Simulation summary

[DFT-r2SCAN] Ce2CuAgO2S2 (P21/m) (remark: doubtful: it includes the strain energy of another functional's geometry): formation energy = -2.15 eV per atom
[DFT-PBEsol] BiCo₃CuIn (#156): formation energy = 0.29 eV per atom
[DFT-PBEsol] Mg2ZnCdSeTe3 (Pm): formation energy = -0.66 eV per atom
[DFT-PBEsol] C₃CrTaTi (#44): formation energy = -0.48 eV per atom
[DFT (LDA)] SSe₃SnZr (#11) (remark: doubtful: it includes the strain energy of another functional's geometry): formation energy = -0.86 eV per atom
[BLYP] CoIrSc₂ (#123) (remark: doubtful: it includes the strain energy of another functional's geometry): formation energy = -0.80 eV per atom
[DFT-r2SCAN] CoNi₁₆Ru (#12) (remark: doubtful: it includes the strain energy of another functional's geometry): formation energy = 0.02 eV per atom
[DFT-HSE06] Mo₅Ta₃ (#44): formation energy = -0.17 eV per atom